First-principles data

ωB97X-D3(BJ) predicts that the gas-phase protolytic release of MeCpH from (MeCp)Rh(chd) by N2H4, leaving Rh(NH2NH)(chd) (MeCpH: 1-methylcyclopentadiene, chd: 1,3-cyclohexadiene) has a length of the newly formed Rh–N bond in the first product of 1.99 angstrom, a MBO(Rh–N) for the new bond in the first product of 1.22, a partial atomic charge (Hirshfeld) on Rh in product 1 of 0.24 e, a r(H–C) for the bond formed in the second product of 1.11 angstrom and a Mayer bond index for the H-C bond formed in the second product of 0.92.